Calculated properties

crystal & symmetry & functional & result \\
\hline
triclinic C2H9N4NaO3S & P-1, No. 2 & r2SCAN+rVV10 & nearest-neighbour bond length d(O–H) 0.97 Å; nearest-neighbour bond length d(C–H) 1.09 Å; NN N–N separation 1.29 Å; nearest-neighbour bond length d(C–N) 1.34 Å; nearest-neighbour bond length d(C–S) 1.70 Å; nearest-neighbour bond length d(Na–O) 2.31 Å \\
Cs2NbSe2S & C2/m & r2SCAN+rVV10 & nearest-neighbour bond length d(Nb–S) 2.37 Å; nearest-neighbour bond length d(Nb–Se) 2.40 Å; nearest-neighbour bond length d(Cs–Se) 3.54 Å \\
tetragonal Cu1 Ge1 Sr1 & I41md, No. 109 & r²SCAN & nearest-neighbour bond length d(Cu–Ge) 2.45 Å; nearest-neighbour bond length d(Sr–Cu) 3.24 Å \\
trigonal Cu1 Ni2 Sc3 & P-3m1, No. 164 & r²SCAN & nearest-neighbour bond length d(Sc–Ni) 2.70 Å; nearest-neighbour bond length d(Sc–Cu) 2.75 Å \\